- CaPt3P (C2/m), neutral Ca vacancy, 30-atom cell, from the pure elements: DFT-PBEsol E<sub>form</sub> 4.0 eV
- zircon GdVO<sub>4</sub>, Sr replacing Gd (Sr<sub>Gd</sub>), 1 out of 6: DFT-r2SCAN total spin moment m<sub>s</sub> of the cell 34 μB, largest on-site spin moment 6.935 μB
- TiWCu (100) (P4/nmm), film 7.8 angstroms in thickness: PET-OMat-S (machine-learned potential) E<sub>surf</sub> 2.6 J m-2
- Mg6IrZn (I4/mmm), Cd substituting for Zn, 1 in 9: r2SCAN+rVV10+SOC near-Fermi-level density of states (DOS, window half-width ≈ 0.4 eV) 0.296 states/eV per atom
- SrBe2N2 (I4/mcm), (100) surface, 8.4 Å film: TASK IP 4.4 eV
- CrRu<sub>2</sub> (100) (Pnma), film 10.3 angstroms in thickness: DFT-PBEsol near-Fermi-level density of states (DOS, window half-width ≈ 0.2 eV) 1.064 states/eV per atom
- Y<sub>5</sub>Ir<sub>4</sub>Ni (110) (P4/mmm), film 4.7 angstroms in thickness: BLYP (remark: doubtful: it includes the strain energy of another functional's geometry) E<sub>surf</sub> 1.0 J m-2
- SrMgCu<sub>2</sub>Zn<sub>2</sub> (11-20) (P-3m1), film 4.3 angstroms in thickness: SevenNet-0 (machine-learned potential) E<sub>surf</sub> 0.7 J m-2